{"formula": "amorphous InGaZnO4 of low density (4.75 g/cm³)", "case": "Zn atom (bonded to 5 O at 1.98 to 2.22 Å), defect-free, quenched sample 6", "xc": "r2SCAN", "remark": "such values missed their lab check; a learned potential made the glass", "⁶⁷Zn NMR quadrupolar coupling parameter C_Q [MHz]": 17.4, "EFG asymmetry parameter η": 0.77}